First-principles data

[rVV10] Zn7Se2Te5 (R3m) (remark: doubtful: it includes the strain energy of another functional's geometry): energy of formation = -0.47 eV/atom
[MACE-MPA-0 (machine-learned potential)] MgCo2B2 (I4/mmm): elastic constant C44 = 96.99 GPa, Poisson's ratio (Hill average) = 0.248, longitudinal speed of sound in a polycrystal = 7.311 km/s, transverse speed of sound in a polycrystal = 4.232 km/s, elastic Debye temperature = 655.4 K
[HSE06] LaLu5WO12 (P1): calculated band gap = 4.37 eV
[PBEsol] CaMgAl (P-62m) (remark: doubtful): density of states within about 0.2 eV of the Fermi level = 0.543 states/eV per atom
[OFR2] Ba2SrCaTa2O9 (P-3m1): hole mass (harmonic mean over directions) = 1.423 m_e
[PET-MAD-S 1.6+D3(BJ) (machine-learned potential)] Ba2SrCa3As6 (R32): bulk modulus = 43 GPa
[PBEsol] ordered KSe0.25S0.75 (P3m1): bulk modulus = 17 GPa
[SCAN] LaPbSbO6 (P312), +1% (11-20) biaxial strain: energy relative to the unstrained cell = 1.361 meV/atom, mean in-plane stress, positive in tension = 1.649 GPa